Calculations on p-type conduction in SmCuP2 (I4/mmm) with r2SCAN with spin–orbit coupling (remark: The undoped crystal's own electrons and holes change the coefficient by 10 μV/K or more up to 10²¹ per cm³ at 300 K, up to 10²¹ at 600 K and up to 10²¹ at 900 K, and the second set's often at heavier doping and lower temperature too. Those values, of which some even have their sign reversed, hang on the overlap, and on giving electrons and holes the same relaxation time. r2SCAN can close a real gap. In the DFT code and without spin-orbit coupling, HSE06 gives these bands no gap) yield a S at carrier concentration 1e+18 cm⁻³ and T = 300 K of -1 μV K⁻¹, a S at carrier concentration 1e+19 cm⁻³ and T = 300 K of -1 μV K⁻¹, a S at carrier concentration 1e+20 cm⁻³ and T = 300 K of -1 μV K⁻¹ and a S at carrier concentration 1e+21 cm⁻³ and T = 300 K of -11 μV K⁻¹.
Calculations on holes in In3AlO6 (R-3) with r2SCAN with spin–orbit coupling yield a S at carrier concentration 1e+18 cm⁻³ and T = 300 K of 764 μV K⁻¹, a S at carrier concentration 1e+19 cm⁻³ and T = 300 K of 566 μV K⁻¹, a S at carrier concentration 1e+20 cm⁻³ and T = 300 K of 367 μV K⁻¹ and a S at carrier concentration 1e+21 cm⁻³ and T = 300 K of 168 μV K⁻¹.